DFT results

According to transition-state theory on rev-vdW-DF2//r²SCAN+rVV10, MoOCl4 adsorbed on amorphous SiO2 with 4.1 OH per nm² (1.45 nm² cell) (remark: not checked against measurements; one patch of a glass that a learned potential made; the slab has a lower form) has an Arrhenius activation energy Ea,des for desorption of the intact molecule, T = 250 °C of 0.68 eV, a log10 of the molecular desorption rate constant in s⁻¹ at 150 °C of 9.3, a log10 of the molecular desorption rate constant in s⁻¹ at 250 °C of 10.9, a log10 of the molecular desorption rate constant in s⁻¹ at 350 °C of 11.9 and a log10 of the molecular desorption rate constant in s⁻¹ at 450 °C of 12.7.
According to r²SCAN with half a core hole, an O atom (neighbours Ga at 1.94 Å (which has 4 O), Ga at 1.94 Å (4 O), Zn at 2.11 Å (4 O), In at 2.24 Å (5 O); 3.72 Å from the defect) at an O vacancy (charge +2; the missing O was bonded to 2 In, 1 Ga and 1 Zn; nearest metals Ga at 2.1 Å, In at 2.3 Å, Zn at 2.5 Å, In at 2.7 Å and Ga at 3.6 Å) in amorphous oxide with a metal composition of In:Ga:Zn = 1:3:2 (1 eV broadening, energy scale calibrated to ZnO's measured peak) (remark: such values missed their lab check; a learned potential made the glass; includes a lasting rearrangement of the glass) has an O K-edge absorption onset at a cross section of 0.25 Mb of 532.78 eV, an O K-edge XAS centroid (528–548 eV) of 538.91 eV, a position of the 1st of 3 absorption peaks at the O K edge of 535.4 eV, a photon energy of O K-edge absorption peak 2 of 3 of 537.9 eV and an O K-edge XANES peak position (peak 3 of 3) of 545.5 eV.
According to r²SCAN-D4//ωB97X-D3(BJ), the gas-phase dissociative ionization e⁻ + n-C3F7OCF=CF2 → n-C3F7 + CF2CFO⁺ + 2 e⁻ (parent molecule: perfluoro(propyl vinyl ether)) has a thermochemical threshold Eth(0 K) of 11.45 eV.
According to PBE0-D3(BJ)//ωB97X-D3(BJ), the gas-phase bond fission of SiCl2Br2 yielding SiCl2Br + Br (remark: not checked against measurements) has a BDE at 0 K of 3.78 eV.
According to HSE06 on r²SCAN geometries, an In atom (bonded to 5 O; to 4 O without the defect; 3.33 Å from the defect) at an O vacancy holding one H (charge -1; as H on metal; the missing O was bonded to 1 In, 1 Ga and 1 Zn; nearest metals Ga at 1.6 Å, In at 2.2 Å, Zn at 2.9 Å, In at 3.3 Å and In at 3.5 Å) in amorphous oxide with a metal composition of In:Ga:Zn = 5:1:6 (remark: such values missed their lab check, which had only other elements; a learned potential made the glass; it may ionize in a larger cell; metals trap two of the electrons, and in HSE06 such forms are almost never as stable as charge +1) has a quadrupole coupling constant C_Q of ¹¹⁵In of -291 MHz.
According to r²SCAN+rVV10, the reaction SiHCl3(g) → SiHCl2* + Cl* (dissociative adsorption) at the two atoms of one dimer (bare Si and bare Si) on Si(001)-2×1 with H background coverage around the reaction site and one Sn atom just beneath that site (2.36 nm² cell) has a ZPE(TS) − ZPE(adsorbed state) of -0.01 eV, a ZPE correction to the transition state energy, referenced to the separated reactants of 0.00 eV, a ΔZPE_ads before reaction of 0.01 eV and a ZPE(product) − ZPE(separated reactants) of 0.03 eV.
According to r2SCAN, an O atom (bonded to 3 Ga; 3.16 Å from the defect) at interstitial H (charge -1; as H on metal; nearest metals Ga at 1.5 Å, Ga at 2.7 Å, Ga at 2.9 Å, Ga at 3.1 Å and Ga at 3.4 Å) in am-Ga2O3 (remark: such values missed their lab check; a learned potential made the glass; usually not the lowest form at this charge) has an electric quadrupole coupling constant C_Q of the O-17 nucleus of 6.24 MHz and a η (EFG) of 0.37.
According to HSE06 on r²SCAN geometries, a Zn atom (bonded to 3 O and 1 H; to 4 O without the defect; 1.73 Å from the defect) at an O vacancy holding one H (charge +1; as H on metal; the missing O was bonded to 1 In, 1 Ga and 1 Zn; nearest metals Ga at 1.6 Å, Zn at 2.1 Å, In at 2.5 Å, Zn at 3.0 Å and In at 3.6 Å) in low-density amorphous InGaZnO4 (5.24 g/cm³) (remark: such values missed their lab check; a learned potential made the glass) has a ⁶⁷Zn quadrupole coupling C_Q (eQV_zz/h) of 32.8 MHz.